An In atom (neighbours O at 2.07, 2.10, 2.13, 2.20, 2.28 and 2.62 Å; nearest metal Zn at 3.02 Å; 5.27 Å from the defect) at an O vacancy (charge +1; the missing O was bonded to 1 In, 1 Ga and 1 Zn; nearest metals Zn at 1.9 Å, Ga at 2.0 Å, In at 2.6 Å, Ga at 2.6 Å and In at 2.9 Å) in amorphous form of InGaZnO₄ was studied in DFT-r2SCAN (remark: not checked against measurements; a learned potential made the glass; it may ionize in a larger cell; this method's Ga and In couplings were 30 to 70% too small in two measured radicals; the isotropic part lacks core polarization; this form is never the stable one in HSE06), where its ¹¹⁵In hyperfine tensor average (Axx + Ayy + Azz)/3 equals 154 MHz, its smallest-magnitude principal value of the ¹¹⁵In hyperfine tensor equals 152 MHz, its intermediate-magnitude principal value of the ¹¹⁵In hyperfine tensor equals 152 MHz and its principal value of A(¹¹⁵In) with the largest magnitude equals 160 MHz.